With r2SCAN+D3(BJ), we obtain for In6PAs5 (C222) a directionally averaged hole effective mass (harmonic mean) of 0.059 m_e.
Calculations on Fr2PdH6 (Fm-3m) (at 1 GPa) with r2SCAN+SOC yield a cell volume per atom of 20 Å^3/atom.
With PBEsol, we obtain for TaNbMoP3 (Cm) an electronic density of states near the Fermi level (within about 0.2 eV) of 0.379 states/eV per atom, an arithmetic mean of the Voigt and Reuss shear moduli of 134.0 GPa, a Young's modulus (Voigt–Reuss–Hill average) of 333.0 GPa, a Drude ħω_p (rms average over x, y and z) of 3.631 eV, a direction-averaged ρλ of 17.52 10⁻¹⁶ Ω m² and a Poisson's ratio from the Hill-averaged bulk and shear moduli of 0.242.
With MACE-MPA-0 (machine-learned potential), we obtain for ScAlO3 (scandium orthoaluminate) (P21/m) an arithmetic mean of the Voigt and Reuss shear moduli of 72.16 GPa, a Young's modulus (Voigt–Reuss–Hill average) of 184.9 GPa, a Poisson's ratio from the Hill-averaged bulk and shear moduli of 0.281, a polycrystalline longitudinal sound velocity of 8.519 km s⁻¹, a polycrystalline shear wave velocity of 4.699 km s⁻¹ and a Debye temperature from elastic constants of 677.4 K. In experiments on ScAlO3 (perovskite, Pnma), the shear modulus is 140 GPa (isotropic aggregate), the longitudinal speed of sound is 10.08 km/s (isotropic aggregate) and the transverse speed of sound is 5.72 km/s (isotropic aggregate).